Computed values

At the r2SCAN level, Ni on a Ru site at the metastable structure of the coincident-site interface of RuAl(110) with α-quartz SiO$_2$(0001) (O termination) (solute on an Ru site 0.7 Å from the interface, one per 1.26 nm², 10:6 cell match, 0° rotation, SiO$_2$ strain 1.1% and -1%) (remark: not checked against measurements; an idealized interface, with no sites tried inside the SiO2; the partner has distorted; the clean interface may be only metastable; the host has moments that may be an artifact; the interface was relaxed in a higher electronic state) shows an energy change on moving the solute from a substitutional site in bulk RuAl to the segregation site of 0.00 eV.
At the r2SCAN level, Mg substituting for Ru at the Σ3 (111)[1$\bar{1}$0] symmetric tilt grain boundary in RuAl with the CsCl structure (1 solute atom per 0.62 nm²) (remark: not checked against measurements) shows a ΔE$_{seg}$ for the lowest-energy segregation site, bulk RuAl substitutional reference (negative = attractive) of -0.09 eV.